Calculated properties

tetragonal Nb5CrMn4 (space group P4/mmm), (110)-oriented surface, 8.6 Å thick film | r2SCAN meta-GGA | density of states within about 0.2 eV of the Fermi level 0.590 states/eV per atom | spin polarisation near the Fermi level -36.02 % | largest spin moment on one atom 3.159 μB
tetragonal Ni4Al (space group I4/m) | DFT (PBEsol) | density of states within about 0.2 eV of the Fermi level 1.369 states/eV per atom | shear modulus (Hill average) 84.40 GPa | Young's modulus (Hill average) 223.1 GPa | elastic constant C11 303.9 GPa | elastic constant C12 150.0 GPa | elastic constant C13 173.0 GPa
TaNbGe4 (space group C2/m) | HSE06 hybrid DFT | density of states within about 0.2 eV of the Fermi level 0.243 states/eV per atom
trigonal Mo2Cr (space group P-3m1), (0001)-oriented surface, 7.9 Å thick film | SOGGA | density of states within about 0.2 eV of the Fermi level 0.948 states/eV per atom
orthorhombic Ta2WGe6 (space group C222), (001)-oriented surface, 6.7 Å thick film | DFT (PBEsol) | density of states within about 0.2 eV of the Fermi level 0.818 states/eV per atom
rhombohedral MgHfAs2 (space group R3m) | DFT-LDA | density of states within about 0.2 eV of the Fermi level 0.245 states/eV per atom | mean Fermi velocity 6.290 10⁵ m/s
orthorhombic CaLaIrCu (space group Amm2), (010)-oriented surface, 10.1 Å thick film | DFT (PBEsol) | density of states within about 0.2 eV of the Fermi level 0.693 states/eV per atom
tetragonal CaCu2Zn2 (space group I4/mmm), (100)-oriented surface, 6.2 Å thick film | r2SCAN meta-GGA | density of states within about 0.2 eV of the Fermi level 0.365 states/eV per atom
orthorhombic Mg3IrCu (space group Cmcm), (110)-oriented surface, 8.6 Å thick film | DFT (PBEsol) (remark: doubtful) | density of states within about 0.2 eV of the Fermi level 0.378 states/eV per atom
tetragonal HfAg3 (space group P4/nmm) | optB88-vdW | density of states within about 0.2 eV of the Fermi level 0.362 states/eV per atom
LiNi2Si, (110) film, around 10 Å in thickness | DFT-LDA | density of states within about 0.2 eV of the Fermi level 0.542 states/eV per atom
tetragonal SmScGe (space group I4/mmm), (100)-oriented surface, 4.3 Å thick film | DFT (PBEsol) | density of states within about 0.2 eV of the Fermi level 3.740 states/eV per atom | spin polarisation near the Fermi level 87.65 % | largest spin moment on one atom 5.720 μB
monoclinic Pd5Au7 (space group C2/m), (100)-oriented surface, 12.8 Å thick film | DFT (PBEsol) | density of states within about 0.2 eV of the Fermi level 0.603 states/eV per atom
tetragonal BaCrS2 (space group P4/nmm), (100)-oriented surface, 6.8 Å thick film | r2SCAN meta-GGA | density of states within about 0.2 eV of the Fermi level 0.280 states/eV per atom | spin polarisation near the Fermi level 100 % | largest spin moment on one atom 3.781 μB
monoclinic TaV5C4 (space group C2/m), (100)-oriented surface, 6.1 Å thick film | r2SCAN+SOC | density of states within about 0.2 eV of the Fermi level 0.993 states/eV per atom
Cr3Rh4 (space group I4/mmm), (100) surface, 3.9 Å film | r2SCAN+rVV10 | density of states within about 0.2 eV of the Fermi level 1.420 states/eV per atom
rhombohedral Mn3Fe2Co2 (space group R-3m), (11-20)-oriented surface, 6.1 Å thick film | DFT (PBEsol) (remark: doubtful) | density of states within about 0.2 eV of the Fermi level 1.359 states/eV per atom | spin polarisation near the Fermi level -20.26 % | largest spin moment on one atom 2.921 μB
Ti3Co2Cu, (110) film, about 8 Å thick | r2SCAN meta-GGA (remark: doubtful) | density of states within about 0.2 eV of the Fermi level 0.737 states/eV per atom | spin polarisation near the Fermi level 20.11 % | largest spin moment on one atom 1.421 μB
ScPdGa (space group P-6m2), (11-20) surface, 13.1 Å film | r2SCAN meta-GGA | density of states within about 0.2 eV of the Fermi level 0.605 states/eV per atom
monoclinic Ti2VN3 (space group P21/m), (010)-oriented surface, 4.4 Å thick film | DFT (PBEsol) | density of states within about 0.2 eV of the Fermi level 0.660 states/eV per atom
tetragonal YHf2Rh3 (space group P4/mmm) | HSE06 hybrid DFT | density of states within about 0.2 eV of the Fermi level 0.542 states/eV per atom
IrCo2Al, (110) film, thickness ~7 Å, Cu replacing the outermost Al atoms | DFT (PBEsol) | density of states within about 0.2 eV of the Fermi level 1.361 states/eV per atom | spin polarisation near the Fermi level -25.58 % | largest spin moment on one atom 1.306 μB
orthorhombic SrMg5In2 (space group Immm), (010)-oriented surface, 8.7 Å thick film | r2SCAN meta-GGA (remark: doubtful) | density of states within about 0.2 eV of the Fermi level 0.485 states/eV per atom
TaMoO4 (space group Cmmm), (100) surface, 10.4 Å film | HISS | density of states within about 0.2 eV of the Fermi level 0.271 states/eV per atom